Calculated properties

Crystal, Symmetry, Theory, per-atom electron population of the occupied La(5d) states, Occupied La 5d band centre relative to E_F [eV], per-atom electron population of the occupied La(4f) states, Occupied La 4f band centre relative to E_F [eV], per-atom electron population of the occupied Zn(3d) states, Occupied Zn 3d band centre relative to E_F [eV]
La2 Sr1 Zn9, R-3m, r²SCAN, 3.0, -1.80, 0.2, -1.10, 10, -7.35